Calculated properties

zinc-blende InP (F-43m), vacancy of P, charge +2, spin 1/2, about C3v symmetry by r2SCAN on HSE06 geometries (remark: this charge is never the stable one) → sum of In atomic spin populations 0.69 electrons, sum of P atomic spin populations 0.30 electrons